Computed values

| crystal | symmetry | functional | result |
|---|---|---|---|
| Ag4 Cu1 | P4/nmm, no. 129 | r2SCAN meta-GGA | density of states at the Fermi level 0.26 per eV per atom |
| Al1 O6 Y3 | R-3, no. 148 | r2SCAN + spin-orbit coupling | hole-band spin splitting 0.00 meV; spin-splitting coefficient α_VB 0.00 eV Å; conduction-electron spin splitting 0.00 meV; CB spin-splitting coefficient α 0.00 eV Å |
| C16H13N3O2 | P-1, no. 2 | r2SCAN+rVV10 | electron effective mass for density of states calculations 10 m0; conduction band effective density of states N_c at 300 K 8.5e+20 per cm³; spacing of the two lowest CBs 0.08 eV; effective hole mass 17 m0; DOS effective mass m*_DOS (holes) 13 m0; N_V (300 K) 1.2e+21 per cm³ |
| Sc3Hf2Sb3 | P63/mcm | r2SCAN meta-GGA | plasma frequency 3.22 eV; rms Fermi velocity ⟨v_F²⟩^(1/2) 4.39 ×10⁵ m/s; product of resistivity and mean free path 22.1 ×10⁻¹⁶ Ω m²; lowest plasma frequency ω_p 2.70 eV; ħω_p (max) 4.07 eV; ρ_0λ along the best axis 15.4 ×10⁻¹⁶ Ω m² |
| Ba1 Bi2 Pt2 | P21/m, no. 11 | r2SCAN+rVV10 | Bi 6p electron count per atom (filled states) 3.5; Bi 6p-band center vs. E_F (occupied states) -3.42 eV |
| Ac1 Au2 Rb1 Sb2 | P-3m1, no. 164 | r2SCAN+rVV10 | reflectivity for light of wavelength 450 nm 39 %; reflectivity for light of wavelength 550 nm 34 %; reflectivity for light of wavelength 633 nm 45 %; reflectivity for light of wavelength 650 nm 46 % |
| Fe1 Ga2 Rh5 | I4/mmm, no. 139 | r2SCAN meta-GGA | absorption cross section per particle volume (C_abs/V) for a small sphere immersed in water, 400 to 700 nm 11 μm²/μm³; absorption cross section per particle volume (C_abs/V) for a small sphere immersed in water, 700 to 1350 nm 3.0 μm²/μm³ |
| Bi3 Mg1 Rh4 Sr2 | P-4m2, no. 115 | r2SCAN meta-GGA | average partial charge on strontium by Bader partitioning 1.40 e; average partial charge on magnesium by Bader partitioning 1.50 e; average partial charge on rhodium by Bader partitioning -0.98 e; average partial charge on bismuth by Bader partitioning -0.13 e |
| Ac1 O6 Ra2 Ru1 | C2/m, no. 12 | r2SCAN meta-GGA | effective mass of electrons 1.20 m0 |
| Ca1 Sr2 Zn9 | R-3m, no. 166 | r2SCAN meta-GGA | Sr 4d partial density of states at the Fermi level per eV per Sr atom 0.74; Ca 3d partial density of states at the Fermi level per eV per Ca atom 0.64; Zn 3d partial density of states at the Fermi level per eV per Zn atom 0.008 |
| CsLaTiO4 | P21/m | r2SCAN + spin-orbit coupling | hole-band spin splitting 0.00 meV; spin-splitting coefficient α_VB 0.00 eV Å; conduction-electron spin splitting 0.00 meV; CB spin-splitting coefficient α 0.00 eV Å |
| La1 N4 Rb2 Re1 | I-4, no. 82 | r2SCAN + spin-orbit coupling | hole-band spin splitting 54 meV; conduction-electron spin splitting 0.00 meV; CB spin-splitting coefficient α 0.11 eV Å |
| Br6 K1 Sc1 Sn1 | P-31c, no. 163 | r2SCAN+rVV10 | V/N 34.4 Å³/atom |
| C1 Te3 Zr3 | P21/m, no. 11 | r2SCAN meta-GGA | reflectivity for light of wavelength 450 nm 36 %; reflectivity for light of wavelength 550 nm 38 %; reflectivity for light of wavelength 633 nm 41 %; reflectivity for light of wavelength 650 nm 41 % |
| Ir1 Si1 V1 | P-6m2, no. 187 | r2SCAN meta-GGA | wavelength of the dip in reflectivity 570 nm; R at the reflectance dip 49 % |
| Bi2 Cl1 Ga1 Se4 | C2/m, no. 12 | r2SCAN+rVV10 | computed minimum direct energy gap 1.26 eV; computed band-gap energy (incl. SOC) 1.00 eV |
| Ti2Fe2CoPtAl2 | P-4m2 | r2SCAN meta-GGA | Fermi-level DOS including spin-orbit effects 0.34 per eV per atom; atomisation energy per atom including spin-orbit effects 5.03 eV/atom |
| Sn2 Zn4 Zr3 | C2/m, no. 12 | r2SCAN meta-GGA | product of resistivity and electron mean free path along the least favourable axis 70.6 ×10⁻¹⁶ Ω m² |
| B1 Fe1 N1 Y1 | P4/nmm, no. 129 | r2SCAN meta-GGA | EFG tensor eigenvalue V_zz for Y -2.48 ×10²¹ V/m²; Y quadrupolar asymmetry parameter η_Q 0.00; EFG tensor eigenvalue V_zz for Fe -1.03 ×10²¹ V/m²; Fe quadrupolar asymmetry parameter η_Q 0.00; EFG tensor eigenvalue V_zz for B -1.36 ×10²¹ V/m²; B quadrupolar asymmetry parameter η_Q 0.00 |
| Mo5 Ti1 V2 | I4/mmm, no. 139 | r2SCAN meta-GGA | Mo–Mo nearest-neighbor distance 2.69 Å; shortest Ti–Mo distance 2.69 Å; shortest V–Mo distance 2.69 Å |
| Ag1 Cs1 La2 S4 | Cmcm, no. 63 | r2SCAN+rVV10 shifted to the HSE06 gap | refractive index n (λ → ∞) 2.33; ion-clamped dielectric constant 5.42; n at 589 nm 2.47; birefringence in the long-wavelength limit 0.071; refractive-index anisotropy at 589 nm 0.093; optical absorption edge at 1 μm⁻¹ (direct transitions only) 3.39 eV |
| C10H12N4O2SZn | P-1 | r2SCAN+rVV10 shifted to the HSE06 gap | principal refractive index at 589 nm (33° from b) 1.62; refractive index at 20° from [001] at a wavelength of 589 nm 1.96; refractive index at 589 nm for light polarized at 32° to a 2.46 |
| Au2 Ca3 Pd7 | R-3m, no. 166 | r2SCAN meta-GGA | imaginary part of the interband dielectric function at 3 eV 9.6; imaginary part of the interband dielectric function at 5 eV 4.9 |
| Fe1 Ni6 Rh2 | C2/m, no. 12 | r2SCAN meta-GGA | formation energy per atom -0.04 eV/atom |
| Pt7 Sc1 Si2 | I4/mmm, no. 139 | r2SCAN meta-GGA | density of states at the Fermi level 0.26 per eV per atom |
| H1 O6 Os1 Pb2 | Cm, no. 8 | r2SCAN meta-GGA | splitting between the top valence band and the next same-spin band 1.08 eV |
| Ba2 Te6 Tl3 U1 | C2/m, no. 12 | r2SCAN+rVV10 | electron effective mass for density of states calculations 8.1 m0; conduction band effective density of states N_c at 300 K 5.8e+20 per cm³; separation between the lowest conduction band and the next one of the same spin 0.01 eV; effective hole mass 1.1 m0; DOS effective mass m*_DOS (holes) 1.5 m0; N_V (300 K) 4.6e+19 per cm³ |
| Au1 Cu3 Sr2 | Fmmm, no. 69 | r2SCAN meta-GGA | plasma frequency 4.56 eV; rms Fermi velocity ⟨v_F²⟩^(1/2) 7.31 ×10⁵ m/s; product of resistivity and mean free path 18.1 ×10⁻¹⁶ Ω m²; lowest plasma frequency ω_p 3.98 eV; ħω_p (max) 4.89 eV; ρ_0λ along the best axis 15.7 ×10⁻¹⁶ Ω m² |
| Ag1 Br4 Hg1 Na1 | Imma, no. 74 | r2SCAN+rVV10 | electron effective mass for density of states calculations 0.26 m0; conduction band effective density of states N_c at 300 K 3.4e+18 per cm³; spacing of the two lowest CBs 0.38 eV; effective hole mass 2.3 m0; DOS effective mass m*_DOS (holes) 6.7 m0; N_V (300 K) 4.3e+20 per cm³ |
| Sc5MgPd4 | P4/mmm | r2SCAN meta-GGA | unscreened Drude plasma energy 5.30 eV; smallest principal value of unscreened ħω_p 4.53 eV; ħω of the lowest plasmon 11.01 eV; negative of the ratio of the real to the imaginary part of the permittivity at 633 nm 0.74; percentage of solar radiation absorbed by an opaque slab 39 %; visible light transmission (VLT) through a 10 nm film 53 % |
| Ag2 Al2 Au7 | Imm2, no. 44 | r2SCAN meta-GGA | average partial charge on silver by Bader partitioning 0.19 e; average partial charge on gold by Bader partitioning -0.60 e; average partial charge on aluminum by Bader partitioning 1.90 e |
| Nb2 Ni2 Pt1 | P4/mbm, no. 127 | r2SCAN meta-GGA | imaginary part of the interband dielectric function at 0.5 eV 44; imaginary part of the interband dielectric function at 0.75 eV 36; imaginary part of the interband dielectric function at 1 eV 34; imaginary part of the interband dielectric function at 1.25 eV 30; imaginary part of the interband dielectric function at 1.5 eV 24; imaginary part of the interband dielectric function at 2 eV 22 |